Computed values

Within HSE06 on r2SCAN+rVV10 geometries, Y substituting for Hf paired with an O vacancy at the 180° domain wall on (010) in polar orthorhombic (Pca2₁) HfO2 (Pbca-type wall reversing the tetragonal pattern but keeping polar-layer registry, q = +1 complex involving a 3-coordinate O site, at (0, 0, 0) and (-0.25, -0.25, -0.25) in the paraelectric parent cell, one per 53 Å² of wall, switching path with O going through the cation plane) (remark: not checked against measurements; a well on the path isn't counted; uncorrected for its images' field, which can attract the wall) is found to have an overall activation energy for the domain wall to cross the defect, easier direction of 1.048 eV and an overall DW propagation barrier across the defect site (harder direction) of 1.709 eV. the acid hydrolysis of the Si-O bond in Si(OH)3-OH by aqueous H3O⁺ (plus 3 explicit H2O, etchant conc. 1 M, proceeding associatively) was studied in LC-ωPBE-D3(BJ)/SMD//B3LYP-D4 (remark: this method missed its lab check; the change with temperature is unreliable; probably too high, as the hydronium must stay beside the bond), where its log10 k (Eyring, per bond, k in s⁻¹, 80 °C, 1 M etchant) equals 1.0 and its log10 k (Eyring, per bond, k in s⁻¹, 160 °C, 1 M etchant) equals 1.5.